Computed values

crystal & symmetry & theory & bare Drude plasma energy [eV] & smallest principal Drude plasma energy ħω_p [eV] & position of the lowest plasmon resonance [eV] & solar-weighted absorptance of an optically thick sample [%] & luminous transmittance T_lum for a 10 nm thin film [%] & width of the hyperbolic region [eV] \\
\hline
NbMo2Ge6 & C222 & r²SCAN & 2.50 & 2.40 & 20.01 & 45 & 13 & 0.00 \\